amorphous Ta0.8Ba0.2O2.2 gate dielectric on SiGe3 | r²SCAN with hybrid band edges (remark: a learned potential made the glass; this method failed its lab check) | conduction-edge offset (Ta0.8Ba0.2O2.2 minus SiGe3) 1.442 eV | valence-edge offset (barrier for holes from SiGe3 into Ta0.8Ba0.2O2.2) 3.443 eV
1L-InSe supported on Ti(10-11) | r²SCAN+rVV10 with HSE06 band edges (remark: the sheet didn't stay whole; this method failed a lab check: a barrier's change between two contacts, against spectra) | n-type Schottky barrier 0.905 eV | p-type Schottky barrier 1.507 eV
Ti-terminated orthorhombic perovskite-structured CaTiO3(010) with a TiN(001) overlayer | r²SCAN+rVV10 with HSE06 band edges | n-type Schottky barrier 0.17 eV
Mo5Si3 deposited on InGaAs2(001) | r²SCAN with HSE06 band edges (remark: this method failed its lab check) | n-type Schottky barrier -0.01 eV | p-type Schottky barrier 0.53 eV
monoclinic TaAs2(20-1) contact on layered antiperovskite Na4OI2(001) | r²SCAN+rVV10 with HSE06 band edges (remark: this method failed a lab check: a barrier's change between two metals on one substrate) | n-type Schottky barrier 2.93 eV | p-type Schottky barrier 0.79 eV
Tl(0001) on BaF2(110) (fluorite structure) | r²SCAN+rVV10 with HSE06 band edges | n-type Schottky barrier 3.32 eV
1L-SnS2 supported on Pt3Sn(111) | r²SCAN+rVV10 with HSE06 band edges (remark: this method failed a lab check: a barrier's change between two contacts, against spectra) | n-type Schottky barrier 0.20 eV | p-type Schottky barrier 2.263 eV
La5Si3 on Si(111), with segregated Sn | r²SCAN with HSE06 band edges (remark: this method failed its lab check) | n-type Schottky barrier 0.43 eV | p-type Schottky barrier 0.69 eV
monoclinic Ta6S(100) contact on cubic HfO2(110) | r²SCAN+rVV10 with HSE06 band edges (remark: this method failed a lab check: a barrier's change between two metals on one substrate) | n-type Schottky barrier 0.62 eV | p-type Schottky barrier 4.81 eV
tetragonal MnIr(110) contact on c-BN(110) | r²SCAN+rVV10 with HSE06 band edges (remark: this method failed a lab check: a barrier's change between two metals on one substrate) | n-type Schottky barrier 3.28 eV | p-type Schottky barrier 2.51 eV
MoB deposited on β-Ga2O3(100) | r²SCAN with HSE06 band edges (remark: this method failed its lab check) | n-type Schottky barrier 0.23 eV | p-type Schottky barrier 3.96 eV
Ru(0001) on CaCO3(10−14) (calcite structure) | r²SCAN+rVV10 with HSE06 band edges | n-type Schottky barrier 3.61 eV
tetragonal TaTe4(100) contact on rhombohedral MoS2(0001) | r²SCAN+rVV10 with HSE06 band edges (remark: this method failed a lab check: a barrier's change between two metals on one substrate) | n-type Schottky barrier 0.68 eV | p-type Schottky barrier 0.73 eV
RhBi deposited on diamond(111) | r²SCAN with HSE06 band edges (remark: this method failed its lab check) | n-type Schottky barrier 4.10 eV | p-type Schottky barrier 1.20 eV
1L-h-BN supported on Pb(110) | r²SCAN+rVV10 with HSE06 band edges | n-type Schottky barrier 2.412 eV | p-type Schottky barrier 3.209 eV
Ni2P on AlGaN2(10-10) | r²SCAN with HSE06 band edges (remark: this method failed its lab check) | n-type Schottky barrier 1.67 eV | p-type Schottky barrier 2.52 eV
Ba deposited on O-terminated diamond(100) | r²SCAN with HSE06 band edges (remark: this method failed its lab check) | n-type Schottky barrier 3.43 eV | p-type Schottky barrier 1.86 eV
Y3Si5 deposited on 6H-SiC(0001) | r²SCAN with HSE06 band edges (remark: this method failed its lab check) | n-type Schottky barrier 0.83 eV | p-type Schottky barrier 2.08 eV
ZrZn deposited on AlGaN2(000-1) | r²SCAN with HSE06 band edges (remark: this method failed its lab check) | n-type Schottky barrier 0.78 eV | p-type Schottky barrier 3.41 eV
ZrOs on c-BN(110) | r²SCAN with HSE06 band edges (remark: this method failed its lab check) | n-type Schottky barrier 2.65 eV | p-type Schottky barrier 3.14 eV
β-Mo2N(101) contact on chalcopyrite CuInTe2(110) | r²SCAN+rVV10 with HSE06 band edges (remark: this method failed a lab check: a barrier's change between two metals on one substrate) | n-type Schottky barrier 0.62 eV | p-type Schottky barrier 0.21 eV
RuB2 deposited on Si(110) | r²SCAN with HSE06 band edges (remark: this method failed its lab check) | n-type Schottky barrier 0.60 eV | p-type Schottky barrier 0.52 eV
rhombohedral Y2C(10-14) contact on cubic Cu3VS4(100) | r²SCAN+rVV10 with HSE06 band edges (remark: this method failed a lab check: a barrier's change between two metals on one substrate) | n-type Schottky barrier 0.51 eV | p-type Schottky barrier 1.50 eV
Mo deposited on AlGaN2(0001) | r²SCAN with HSE06 band edges (remark: this method failed its lab check) | n-type Schottky barrier 1.55 eV | p-type Schottky barrier 2.63 eV